First-principles data

HfReS2Se2, 2D slab, on the lattice of MoReS2Se2 by DFT (PBE) (remark: doubtful) => vacuum work function 5.58 eV
AgGaSeTe, 2D slab, on the lattice of InGaSeTe by DFT (PBE) => vacuum work function 5.23 eV
TiMoTe4, 2D slab, +2% uniaxial strain along a shortest lattice vector, other dimensions held by rev-vdW-DF2 (remark: doubtful) => vacuum work function 5.10 eV
V2SiO2, 2D slab by BLYP (remark: doubtful) => vacuum work function 4.89 eV
NbSeTe, 2D slab by DFT (LDA) (remark: doubtful) => vacuum work function 5.57 eV
Ga2SeTe2, 2D slab, on the lattice of Sb2SeTe2 by DFT (PBEsol) (remark: doubtful) => vacuum work function 5.35 eV
TaMo3Se8, 2D slab by DFT (PBEsol) => vacuum work function 5.38 eV
HfVSe2Te2, sheet by DFT (PBE) (remark: doubtful) => vacuum work function 5.16 eV
Re2VS4Se2, 2D slab by DFT (PBE) (remark: doubtful) => vacuum work function 4.01 eV
TaWS4, 2D slab by DFT (PBE) => vacuum work function 5.81 eV
WVS4, sheet, +3% biaxial strain in its plane by DFT (PBE) => vacuum work function 5.94 eV
ReSSe, 2D slab by rSCAN (remark: doubtful) => vacuum work function 4.51 eV
InAsS4, 2D slab by PBE+D3 => vacuum work function 6.16 eV
SbI2, 2D slab by DFT (PBEsol) => vacuum work function 4.61 eV
TiSnSSe3, 2D slab by hybrid DFT (HSE06) => vacuum work function 5.95 eV
titanium diselenide, 2D slab by RPBE (remark: doubtful) => vacuum work function 5.23 eV
VSSe, 2D slab, -0.5% biaxial strain in its plane by DFT (PBEsol) => vacuum work function 5.19 eV
ZrTi3Te4P2, 2D slab by DFT (PBE) => vacuum work function 4.96 eV
MoZrS4, 2D slab by DFT (PBEsol) => vacuum work function 5.57 eV
iron(II) chromate, 2D slab by WC => vacuum work function 7.13 eV
Nb2Se2STe, sheet, on the lattice of Mo2Se2STe by rSCAN (remark: doubtful) => vacuum work function 5.00 eV
Ga2ScSbSe2Te4, sheet by DFT (PBE) (remark: doubtful) => vacuum work function 5.07 eV
NbWS4, sheet, +2% biaxial strain in its plane by DFT (PBE) => vacuum work function 5.96 eV
Zr2WHfSe8, 2D slab by DFT (PBEsol) => vacuum work function 5.11 eV